First-principles data

| compound | symmetry | case | method | result |
|---|---|---|---|---|
| Bi$_{2}$Mg$_{2}$Sr | #139 | under biaxial strain of +2% in the (001) plane, other dimensions fixed | hybrid DFT (HSE06) | average nearest-neighbor distance 3.138 Å; minimum distance from Sr to its nearest neighbors 3.784 Å; largest Sr–ligand distance in the first coordination shell 3.784 Å |
| ClFRb | #139 | lattice fixed to that of KClF | hybrid DFT (HSE06) | average nearest-neighbor distance 2.395 Å; avg. NN distance at the Rb site (5 neighbors) 2.719 Å |
| β-trisilicon tetranitride | - | uniaxial ε_[11$\bar{2}$0] = -2.25%, ε$_{⊥}$ = 0 | DFT (r2SCAN) | average nearest-neighbor distance 1.716 Å; minimum distance from N to its nearest neighbors 1.712 Å; largest N–ligand distance in the first coordination shell 1.731 Å |
| hexagonal close-packed nickel | - | +1.5% shear, axes [1$\bar{1}$00] and [11$\bar{2}$0] | DFT (r2SCAN) | average nearest-neighbor distance 2.427 Å; minimum distance from Ni to its nearest neighbors 2.427 Å; largest Ni–ligand distance in the first coordination shell 2.482 Å |